Computed values

compound, space group, case, method, remark, result
"Ir/Ir(111), single adatom at an A-type step with alternating Ir and Zn edge atoms", -, -, GGA-PBEsol, "the same calculation in r2SCAN+rVV10 missed its lab check on metal adatoms; the adatom is metastable, as it's lower once it enters or rearranges the surface; the added element's arrangement is assumed", "atomic adsorption energy at the ascending step edge, relative to the free atom (negative if bound) -7.677 eV"
the aqueous cleavage of the Ge-Ge bond of GeH3-GeH3 (a cluster model of germanium) by HF, -, "3 further explicit waters, etchant at 1 mol/L, direct path with no adduct", ωB97M-V/C-PCM//B3LYP-D4, this method missed its lab check; the change with temperature is unreliable; ωB97M-V's barriers for Ge and SiGe are far above those from measured etch rates, per-bond log10 TST rate (rate in s⁻¹) for 1 M etchant at T = 80 °C -12.8
the aqueous cleavage of the Si-F bond of Si(OSiH3)3-F (a cluster model of fluorinated SiO2) by OH⁻, -, "3 further explicit waters, etchant at 1 mol/L, associative path", PBE0-D3(BJ)/SMD//B3LYP-D4, "this method missed its lab check; rough, as its top isn't a saddle", Gibbs energy of activation at 25 °C taken as the largest increase from the reactants or any preceding minimum 47.6 kJ/mol; per-bond log10 TST rate (rate in s⁻¹) for 1 M etchant at T = 25 °C 4.5
wurtzite AlN, P6_3mc, "C_N-H_i associate, lowest-energy structure taken separately for each charge", DD-r2SCAN, not checked against measurements, "lowest principal value of the force dipole tensor at defect charge q = +1, Fermi level at the top of the valence band (positive when it dilates the crystal) 3.4 eV; middle of the three eigenvalues of the elastic dipole P, charge state q = +1, Fermi level pinned at the VBM, P > 0 for expansion 8.8 eV; maximum eigenvalue of the elastic dipole tensor Pij for q = +1 and EF = E_VBM (positive = expansive) 10.6 eV"